Calculated properties

| formula | case | method | remark | highest harmonic vibrational frequency [cm-1] |
|---|---|---|---|---|
| [Sb(C6H4O2)(OH)2]⁻(aq) | seesaw, singlet, ligand bound by 2 phenolic O; ligand, in any protonation state: catecholate | B3LYP-D4/C-PCM with no outer waters | - | 3768 |
| [Sr(C2H4O7P2)(H2O)5]2− in water | distorted square antiprismatic, singlet, ligand bound by 1 alcohol OH and 2 phosphoryl O, protonated at coordinated alcohol O; ligand, in any protonation state: 1-hydroxyethane-1,1-diphosphonate | B3LYP-D4/C-PCM with no outer waters | - | 3848 |
| [Co(SO4)2(H2O)4]2− in water | octahedral, quartet, ligand bound by 2 sulfuryl O; ligand, in any protonation state: sulfate | B3LYP-D4/C-PCM with no outer waters | - | 3805 |
| [FeCl5(H2O)]2− in water | sextet state, octahedral geometry | B3LYP-D4/C-PCM with no outer waters | - | 3764 |
| [Hg(C2H3O2)(H2O)3]⁺ in aqueous solution | roughly trigonal bipyramidal, singlet, ligand bound by 2 carboxyl O; ligand, in any protonation state: acetate | B3LYP-D4/C-PCM with no outer waters | - | 3817 |
| [Ni(C6H5O2)(H2O)4]⁺ in aqueous solution | octahedral, triplet, ligand bound by 1 phenolic O and 1 phenolic OH, protonated at coordinated phenolic O; ligand, in any protonation state: catecholate | B3LYP-D4/C-PCM with no outer waters | - | 3824 |
| aqueous [GaF5]²⁻ | trigonal bipyramidal, singlet | B3LYP-D4/C-PCM with no outer waters | - | 516 |
| [Pd(C5H7O2)(H2O)2]⁺ in aqueous solution | square planar, singlet, ligand bound by 2 carbonyl O; ligand, in any protonation state: acetylacetonate | B3LYP-D4/C-PCM with no outer waters | a structure keeps a stray imaginary mode | 3785 |
| [Hf(C6H5O7)(OH)2(H2O)2]⁻(aq) | capped octahedral, singlet, ligand bound by 1 alcohol O and 2 carboxyl O, protonated at carboxyl O; ligand, in any protonation state: citrate | B3LYP-D4/C-PCM with no outer waters | - | 3835 |
| [MoOCl2(OH)(H2O)2] in water | spin doublet, distorted octahedral coordination | B3LYP-D4/C-PCM with no outer waters | - | 3828 |
| aqueous [Ru(CH4N2O)(H2O)5]³⁺ | octahedral, doublet, ligand bound by 1 carbonyl O; ligand, in any protonation state: urea | B3LYP-D4/C-PCM with no outer waters | - | 3774 |
| aqueous [Cu(C5HF6O2)(H2O)2] | distorted tetrahedral, singlet, ligand bound by 2 carbonyl O; ligand, in any protonation state: hexafluoroacetylacetonate | B3LYP-D4/C-PCM with no outer waters | - | 3838 |